First-principles data

According to r2SCAN+rVV10 with HSE06 band edges, the rhombohedral CuAlO2(01-12)/rhombohedral InSe(0001) interface has a valence band offset (CuAlO2 relative to InSe) of -0.32 eV and a conduction band offset (CuAlO2 relative to InSe) of 2.05 eV.
According to r2SCAN+rVV10 with HSE06 band edges, P-3m1 AgScSe2(0001) on I41/a SrWO4(112) has a valence band offset (AgScSe2 relative to SrWO4) of 4.12 eV and a conduction band offset (AgScSe2 relative to SrWO4) of -0.48 eV.
According to r2SCAN+rVV10 with HSE06 band edges, the Mg3Sb2(0001)/Bi2TeO6(010) interface has a valence band offset (Mg3Sb2 relative to Bi2TeO6) of 2.27 eV and a conduction band offset (Mg3Sb2 relative to Bi2TeO6) of -0.18 eV.
At the r2SCAN+rVV10 with HSE06 band edges level, Pm-3m ScF3(100) on Cmcm DyCl3(001) (remark: 4f levels left out) shows a valence band offset (ScF3 relative to DyCl3) of -3.27 eV and a conduction band offset (ScF3 relative to DyCl3) of 0.74 eV.
At the r2SCAN+rVV10 with HSE06 band edges level, P-3m1 Ge2As2Te5(0001) on Pca21 ZrO2(100) shows a valence band offset (Ge2As2Te5 relative to ZrO2) of 3.19 eV and a conduction band offset (Ge2As2Te5 relative to ZrO2) of -1.86 eV.
According to r2SCAN+rVV10 with HSE06 band edges, the SrO2(001)/Sr2TiO4(001) interface has a valence band offset (SrO2 relative to Sr2TiO4) of -0.75 eV and a conduction band offset (SrO2 relative to Sr2TiO4) of 0.42 eV.
According to r2SCAN+rVV10, the CuAlSe2(110)/AlAs(110) interface has a valence band offset (CuAlSe2 relative to AlAs) of 0.21 eV.
According to r2SCAN+rVV10 with HSE06 band edges, the AlInN2(100) [wurtzite (11-20)]/Li2Te(111) interface has a valence band offset (AlInN2 relative to Li2Te) of 0.00 eV and a conduction band offset (AlInN2 relative to Li2Te) of -0.41 eV.
According to r2SCAN+rVV10 with HSE06 band edges, the ZnO(10-10)/monoclinic HfO2(10-1) interface has a valence band offset (ZnO relative to HfO2) of 0.25 eV and a conduction band offset (ZnO relative to HfO2) of -2.89 eV. As measured, the interface of HfO2 with ZnO has a conduction band offset of 2.29 eV (HfO2's edge is the higher).
According to r2SCAN+rVV10 with HSE06 band edges, the TlAgTe(001)/HfS2(0001) interface has a valence band offset (TlAgTe relative to HfS2) of 1.42 eV and a conduction band offset (TlAgTe relative to HfS2) of 0.45 eV.
According to r2SCAN+rVV10 with HSE06 band edges, the ZrS2(0001)/Rb2CaH4(001) interface has a valence band offset (ZrS2 relative to Rb2CaH4) of -0.95 eV and a conduction band offset (ZrS2 relative to Rb2CaH4) of -3.71 eV.
At the r2SCAN+rVV10 with HSE06 band edges level, the BaAgP(10-10)/MgV2O6(001) interface shows a valence band offset (BaAgP relative to MgV2O6) of 3.71 eV and a conduction band offset (BaAgP relative to MgV2O6) of 0.46 eV.
At the r2SCAN+rVV10 with HSE06 band edges level, the Xe(110)/BeO(11-20) interface shows a valence band offset (Xe relative to BeO) of 0.52 eV and a conduction band offset (Xe relative to BeO) of -2.10 eV.
At the r2SCAN+rVV10 level, the ZnGeAs2(110)/CuBr(110) interface (remark: not checked against measurements) shows a valence band offset (ZnGeAs2 relative to CuBr) of -0.15 eV and a conduction band offset (ZnGeAs2 relative to CuBr) of -0.42 eV.
At the r2SCAN+rVV10 with HSE06 band edges level, the InGaSb2(100) [zincblende (110)]/GeS(001) interface shows a valence band offset (InGaSb2 relative to GeS) of 0.65 eV and a conduction band offset (InGaSb2 relative to GeS) of -0.93 eV.
At the r2SCAN+rVV10 with HSE06 band edges level, the Zn3Mo2O9(101)/TiO2(110) (P4_2/mnm) interface shows a valence band offset (Zn3Mo2O9 relative to TiO2) of 0.18 eV and a conduction band offset (Zn3Mo2O9 relative to TiO2) of 1.21 eV.